First-principles data

Within DFT (PBE), the (100) surface of MnP-type nickel monosilicide (d_slab = 13.0 Å) is found to have an E_vac − EF of 4.86 eV. Experiment gives NiSi (Pnma) a work function of 4.82 eV.

Within DFT (PBE), the (100) surface of CaMg (Cmmm) (5.9 Å film) is found to have an E_vac − EF of 3.16 eV.